{"formula": "clean (100)-oriented TiN surface", "case": "reaction Ru(dmbd)(CO)3 → Ru(dmbd)(CO)2* + CO* (Ru(dmbd)(CO)3 = tricarbonyl(2,3-dimethylbutadiene)ruthenium) at a full inhibitor layer of butanal (bound by butanal → C4H7O* + ½ H2; 5.6 per nm²), lateral cell area: 1.78 nm²", "xc": "r²SCAN+rVV10", "remark": "not checked against measurements; a higher saddle may lie on the way; from a constrained structure, not a true saddle; the inhibitors move aside, over an unknown barrier; the true top may be higher", "ΔE‡ relative to the separated reactants [eV]": 2.36, "reaction barrier from the adsorbed state [eV]": 2.97, "change in transition-state energy on inhibition, inhibited minus uninhibited, most favourable site on each surface [eV]": 3.35}
{"formula": "amorphous SiO₂ film surface with an areal OH density of 4.1/nm²", "case": "reaction O-[C8H11O2Si]* + HfCl4 → O-HfCl3* + [C8H11O2Si]Cl at a full inhibitor layer of trimethoxy(phenyl)silane (bound by SiPh(OMe)3 + H* → SiC8H11O2* + CH4O; 2.1 per nm²), less one molecule per cell,, lateral cell area: 1.45 nm²", "xc": "r²SCAN+rVV10", "remark": "not checked against measurements; one patch of a glass that a learned potential made; the reference layer relaxed to a lower form; the slab has a lower form", "ΔE‡ relative to the separated reactants [eV]": 0.99, "reaction barrier from the adsorbed state [eV]": 2.34, "reaction energy with the products still adsorbed, referenced to the separated reactants [eV]": 0.08, "overall reaction energy, separated reactants to separated products [eV]": 1.17}
{"formula": "amorphous TiO₂ film surface with an areal OH density of 4.1/nm²", "case": "reaction Ru(tmm)(CO)3 → Ru(tmm)(CO)2* + CO (Ru(tmm)(CO)3 = tricarbonyl(trimethylenemethane)ruthenium) at a full inhibitor layer of trimethoxy(propyl)silane (bound by Si(nPr)(OMe)3 + H* → SiC5H13O2* + CH4O; 2.0 per nm²), lateral cell area: 1.46 nm²", "xc": "ωB97M-V//r²SCAN+rVV10", "remark": "not checked against measurements; its electronic state is in doubt; one patch of a glass that a learned potential made", "ΔE‡ relative to the separated reactants [eV]": 1.02, "reaction barrier from the adsorbed state [eV]": 1.74, "reaction energy with the products still adsorbed, referenced to the separated reactants [eV]": 0.52}
{"formula": "amorphous Si₃N₄, surface groups: 4.3 NH₂/nm² + 4.3 NH/nm²", "case": "reaction RuO4 → RuO4* (in which the surface's Si-N bond parts) at a full inhibitor layer of 1,2,4-triazole (bound by triazole + NH2* → C2H2N3* + NH3; 3.4 per nm²), lateral cell area: 1.16 nm²", "xc": "r²SCAN+rVV10", "remark": "not checked against measurements; a structure isn't fully relaxed; from a constrained structure, not a true saddle; its edge-sharing tetrahedra may be unusually reactive; one patch of a glass that a learned potential made; the slab has a lower form", "ΔE‡ relative to the separated reactants [eV]": 2.59, "reaction barrier from the adsorbed state [eV]": 3.27, "change in transition-state energy on inhibition, inhibited minus uninhibited, most favourable site on each surface [eV]": 2.19}
{"formula": "bare Ru(0001)", "case": "reaction HfCl4 → HfCl3* + Cl* at a full inhibitor layer of HCOOH (bound by HCOOH → CHO2* + ½ H2; 7.6 per nm²), 1.57 nm² cell", "xc": "optB88-vdW//r²SCAN+rVV10", "remark": "not checked against measurements; from a constrained structure, not a true saddle; the inhibitors move aside, over an unknown barrier", "ΔE‡ relative to the separated reactants [eV]": 0.27, "reaction barrier from the adsorbed state [eV]": 1.13, "change in transition-state energy on inhibition, inhibited minus uninhibited, most favourable site on each surface [eV]": 2.52}
{"formula": "amorphous HfO₂ film surface with an areal OH density of 6.7/nm²", "case": "reaction Hf(NMe2)4 → HfC8H24N4(H)* (in which the surface's O-H bond parts, with what it took from the surface in brackets; Hf(NMe2)4 = tetrakis(dimethylamido)hafnium) at a full inhibitor layer of chlorotrimethylsilane (bound by SiMe3Cl + H* → SiC3H9* + HCl; 2.5 per nm²), lateral cell area: 1.19 nm²", "xc": "r²SCAN+rVV10", "remark": "not checked against measurements; one patch of a glass that a learned potential made", "ΔE‡ relative to the separated reactants [eV]": -0.47, "reaction barrier from the adsorbed state [eV]": 0.44, "change in transition-state energy on inhibition, inhibited minus uninhibited, most favourable site on each surface [eV]": 1.99}
{"formula": "amorphous Al₂O₃ film surface with an areal OH density of 7.2/nm²", "case": "reaction MoOF4 → MoOF3* + F* (with one of the surface's OH pulled off it and onto the Mo), lateral cell area: 1.11 nm²", "xc": "HSE06-D3(BJ)//r²SCAN+rVV10", "remark": "r2SCAN+rVV10 missed its lab check on barriers; one patch of a glass that a learned potential made; the slab has a lower form", "ΔE‡ relative to the separated reactants [eV]": -0.62}
{"formula": "amorphous InGaZnO₄ film surface with an areal OH density of 6.9/nm²", "case": "reaction [C4H9S]* + MoO2Cl2 → Cl* + [C4H9S]MoO2Cl at a full inhibitor layer of butanethiol (bound by BuSH + OH* → C4H9S* + H2O; 5.2 per nm²), less one molecule per cell,, lateral cell area: 1.16 nm²", "xc": "HSE06-D3(BJ)//r²SCAN+rVV10", "remark": "not checked against measurements; an unconfirmed saddle; one patch of a glass that a learned potential made; the slab has a lower form", "ΔE‡ relative to the separated reactants [eV]": -0.57, "reaction barrier from the adsorbed state [eV]": 0.22}
{"formula": "Cu(111) (clean surface)", "case": "reaction Ru(dmbd)(CO)3 → Ru(dmbd)(CO)2* + CO* (Ru(dmbd)(CO)3 = tricarbonyl(2,3-dimethylbutadiene)ruthenium) at a full inhibitor layer of 3-hexyne (bound by hexyne → C6H9* + ½ H2; 2.7 per nm²), less one molecule per cell,, lateral cell area: 1.48 nm²", "xc": "optB88-vdW//r²SCAN+rVV10", "remark": "not checked against measurements; the inhibitors move aside, over an unknown barrier; the top may be a constrained point on the way into the layer", "ΔE‡ relative to the separated reactants [eV]": 0.25}
{"formula": "silicon oxycarbide (amorphous, 9 at% C, 0 at% H, model formula Si₄₂C₁₀O₆₄)", "case": "reaction Si-O + HF → Si-F + H-O of one molecule with one Si-O bond, for one reaction site picked to give a low-energy product, where O joining 2 Si at 125° is displaced from Si bonded to 3 O and 1 C, breaking a 1.68 Å bond", "xc": "r²SCAN+rVV10", "remark": "barely checked against measurements; the glass is a bond-switching model; probably about 0.2 eV too low, to judge by coupled cluster on molecules", "barrier height ΔE‡ relative to the infinitely separated molecule and glass [eV]": 0.01, "activation energy E_a from the lowest-energy pre-reaction state at the bond [eV]": 0.45}
{"formula": "bare C54-TiSi2(001)", "case": "reaction [C4H9S]* + Hf(NMe2)4 → NMe2* + [C4H9S]Hf(NMe2)3 (Hf(NMe2)4 = tetrakis(dimethylamido)hafnium) at a full inhibitor layer of butanethiol (bound by BuSH → C4H9S* + H*; 5.1 per nm²), 1.57 nm² cell", "xc": "optB88-vdW//r²SCAN+rVV10", "remark": "not checked against measurements; from a constrained structure, not a true saddle; the slab has a lower form", "ΔE‡ relative to the separated reactants [eV]": 3.79, "reaction barrier from the adsorbed state [eV]": 4.57}
{"formula": "bare Si(100), with buckled dimers (p(2×2))", "case": "reaction Si3H8 → Si2H5* + SiH3*, 1.18 nm² cell", "xc": "optB88-vdW//r²SCAN+rVV10", "remark": "r2SCAN+rVV10 missed its lab check on barriers; a higher saddle may lie on the way; a lower path may exist", "ΔE‡ relative to the separated reactants [eV]": -0.75, "max ΔE‡ from a minimum on the path [eV]": 1.63}
{"formula": "Cu₂O(100) with a bridging OH density of 5.6 nm⁻², as a model of the native oxide on Cu", "case": "reaction [C4H9S]* + Ru(EtCp)2 → EtCp* + [C4H9S]Ru(EtCp) (Ru(EtCp)2 = bis(ethylcyclopentadienyl)ruthenium) at a full inhibitor layer of butanethiol (bound by BuSH + OH* → C4H9S* + H2O; 5.6 per nm²), less one molecule per cell,, lateral cell area: 1.43 nm²", "xc": "HSE06-D3(BJ)//r²SCAN+rVV10", "remark": "not checked against measurements; a structure isn't fully relaxed; a surface atom is drawn up, over an unknown barrier; from a constrained structure, not a true saddle", "ΔE‡ relative to the separated reactants [eV]": 4.46, "reaction barrier from the adsorbed state [eV]": 5.14}
{"formula": "hydrogenated amorphous silicon carbonitride (SiCN:H) with 21% H (modelled as Si46N32C26H28)", "case": "reaction Si-H + HF → Si-F + H2 of one molecule with one Si-H bond, lowest found in a search over such bonds", "xc": "PBE0-D3(BJ) on r²SCAN+rVV10 geometries", "remark": "barely checked against measurements; the glass is a bond-switching model; this glass's gap and easiest reactions may be those of defects; probably about 0.2 eV too low, to judge by coupled cluster on molecules; a higher saddle may lie on the way", "barrier height ΔE‡ relative to the infinitely separated molecule and glass [eV]": 0.42}
{"formula": "W(110) (clean surface)", "case": "reaction Ru(EtCp)2 → C14H17Ru* + H* (by C-H scission; Ru(EtCp)2 = bis(ethylcyclopentadienyl)ruthenium) at a full inhibitor layer of ethanol (bound by EtOH → C2H5O* + ½ H2; 6.7 per nm²), lateral cell area: 1.48 nm²", "xc": "r²SCAN+rVV10", "remark": "not checked against measurements; an unconfirmed saddle", "ΔE‡ relative to the separated reactants [eV]": 1.59, "reaction barrier from the adsorbed state [eV]": 2.24, "change in transition-state energy on inhibition, inhibited minus uninhibited, most favourable site on each surface [eV]": 5.61}
{"formula": "OH-terminated a-WO₃ (4.1 OH/nm²) as a model for tungsten native oxide", "case": "reaction O-H* + MoO2Cl2 → O-MoO2Cl* + HCl at a full inhibitor layer of butanethiol (bound by BuSH + OH* → C4H9S* + H2O; 4.1 per nm²), less one molecule per cell,, lateral cell area: 1.46 nm²", "xc": "r²SCAN+rVV10", "remark": "not checked against measurements; one patch of a glass that a learned potential made", "ΔE‡ relative to the separated reactants [eV]": 0.29, "reaction barrier from the adsorbed state [eV]": 1.18, "change in transition-state energy on inhibition, inhibited minus uninhibited, most favourable site on each surface [eV]": 0.58, "reaction energy with the products still adsorbed, referenced to the separated reactants [eV]": -0.99, "overall reaction energy, separated reactants to separated products [eV]": -0.57}